DFT results

* Ta4MoS3Se7 (Cm), Cl substituting for S (site 1 of 3), 1 of 9 replaced: r2SCAN+D3(BJ) (remark: doubtful: the cells may differ in a second way, such as a distortion that only some of them made, so their differences needn't come from the stated change) density of states N(E) averaged over approximately EF ± 0.4 eV 0.490 states/eV per atom
* Tb2NiAs2 (P63/mmc), Cu substituting for Ni, 1 in 6: PBEsol a 4.063 angstrom, c-axis length 14.04 angstrom, avg. dopant–NN distance (3 neighbors) 2.368 angstrom, relative variation of the volume per atom 0.515 %
* (100)-oriented YTi2Ir2 surface (I4/mmm), 6.3 Å slab: r2SCAN+SOC density of states N(E) averaged over approximately EF ± 0.2 eV 0.997 states/eV per atom
* Hf2V3Fe (P63/mmc): HSE06 density of states N(E) averaged over approximately EF ± 0.4 eV 0.636 states/eV per atom
* FeCo4Ge, (100) film, about 15 Å thick (on the ordered crystal's own axes), with Ir for the outermost Co: HISS (remark: doubtful: the cells may be in different spin or electronic states, so their differences needn't come from the stated change) total magnetic moment per atom 1.56 μB/atom
* (010)-oriented wolframite-type magnesium molybdate surface (P2/c), 17.1 Å slab: r2SCAN+D3(BJ)-ATM ionization energy 7.12 eV
* (110)-oriented ScZr5Ru4 surface (P4/mmm), 9.2 Å slab: PBEsol workfunction 4.01 eV
* Mg2Sn2GeO8 (C2/m), (100) surface, 15.0 Å film: MACE-MPA-0 (machine-learned potential) surface energy per unit area 0.76 J m-2